crystal	case	theory	remark	net spin moment [μB]	size of the largest atomic moment that opposes the main one (in its PAW sphere) [μB]	size of the largest atomic moment (in its PAW sphere) [μB]
one Se atom on free-standing monolayer h-BN with a four-atom hole (one N and its three neighbours)	permeation TS	r²SCAN+rVV10	bonds of the sheet break open; the top is no saddle, but the path's highest minimum	0.00	0.54	0.55